{"formula": "CdCoP4O12", "sg": "C2/c", "xc": "r2SCAN+U", "mean Bader charge (Cd) [e]": 1.50, "mean Bader charge (Co) [e]": 1.53, "mean Bader charge (P) [e]": 3.88, "mean Bader charge (O) [e]": -1.55}
{"formula": "CdPt3O6", "sg": "Cmmm", "xc": "r²SCAN", "mean Bader charge (Cd) [e]": 1.34, "mean Bader charge (Pt) [e]": 1.40, "mean Bader charge (O) [e]": -0.93}
{"formula": "hexagonal HfTi3In3", "sg": "P63/m", "xc": "r²SCAN", "mean Bader charge (Hf) [e]": 0.85, "mean Bader charge (Ti) [e]": 0.59, "mean Bader charge (In) [e]": -0.88}
{"formula": "Cs4PbO3", "sg": "P21", "xc": "r2SCAN+rVV10", "mean Bader charge (Cs) [e]": 0.77, "mean Bader charge (Pb) [e]": 0.92, "mean Bader charge (O) [e]": -1.33}
{"formula": "orthorhombic MgTi5Ir6", "sg": "Immm", "xc": "r²SCAN", "mean Bader charge (Mg) [e]": 1.61, "mean Bader charge (Ti) [e]": 1.57, "mean Bader charge (Ir) [e]": -1.58}
{"formula": "tetragonal Nd2MgGe2", "sg": "P4/mbm", "xc": "r²SCAN", "mean Bader charge (Nd) [e]": 1.31, "mean Bader charge (Mg) [e]": 0.90, "mean Bader charge (Ge) [e]": -1.76}
{"formula": "monoclinic C12H11N2O8V", "sg": "P21/m", "xc": "r2SCAN+rVV10", "mean Bader charge (N) [e]": -1.39, "mean Bader charge (H) [e]": 0.31, "mean Bader charge (V) [e]": 2.22, "mean Bader charge (C) [e]": 0.52, "mean Bader charge (O) [e]": -1.14}
{"formula": "cubic CuPd5Te8", "sg": "F-43m", "xc": "r2SCAN+rVV10", "mean Bader charge (Cu) [e]": 0.18, "mean Bader charge (Pd) [e]": -0.15, "mean Bader charge (Te) [e]": 0.07}
{"formula": "monoclinic K3YSb2Se6", "sg": "C2/m", "xc": "r2SCAN+rVV10", "mean Bader charge (K) [e]": 0.79, "mean Bader charge (Y) [e]": 1.96, "mean Bader charge (Sb) [e]": 1.09, "mean Bader charge (Se) [e]": -1.09}
{"formula": "rhombohedral Ni4Pt3", "sg": "R3", "xc": "r²SCAN", "mean Bader charge (Ni) [e]": 0.31, "mean Bader charge (Pt) [e]": -0.41}
{"formula": "orthorhombic Ba6GaSi2", "sg": "Immm", "xc": "r²SCAN", "mean Bader charge (Ba) [e]": 0.90, "mean Bader charge (Ga) [e]": -1.96, "mean Bader charge (Si) [e]": -1.62}
{"formula": "tetragonal BeZnSn2As4", "sg": "I-4", "xc": "r²SCAN", "mean Bader charge (Be) [e]": 1.57, "mean Bader charge (Zn) [e]": 0.57, "mean Bader charge (Sn) [e]": 0.81, "mean Bader charge (As) [e]": -0.94}